Calculated properties

Q: What does HSE06+D3(BJ) give for a near-interface oxygen interstitial in a-HfO2/ML-WS2 (on the a-HfO2 side, 3.7 Å from interface 2, bonds to Hf: 2 at charge 0, 4 at charge -2) (remark: one site in one model; a metastable level; the defect moves or rebonds away from this site; its depth differs with its charge; this method missed its lab check)?
A: The transition level above valence band of monolayer WS2 (0/-1) is 1.47 eV, the transition level below conduction band of monolayer WS2 (0/-1) is 0.60 eV, the transition level above valence band of amorphous HfO2 (0/-1) is 2.77 eV and the transition level below conduction band of amorphous HfO2 (0/-1) is 2.79 eV.

Q: What does r²SCAN+rVV10 give for initially bare bixbyite-type Y2O3(111) after O → 2 Br exchange at 4.6 O sites per nm² (surface unit cell of 1.94 nm²) (remark: a rebuilt layer, which a real surface needn't reach)?
A: The mean Bader charge before the modification (surface Y bonded to 3 Br of the added atoms) is 2.19 e, the mean Bader charge after the modification (surface Y bonded to 3 Br of the added atoms) is 2.15 e, the mean length of the intact back bonds to O before the modification (surface Y bonded to 3 Br of the added atoms) is 2.258 Å and the mean length of the intact back bonds to O after the modification (surface Y bonded to 3 Br of the added atoms) is 2.243 Å.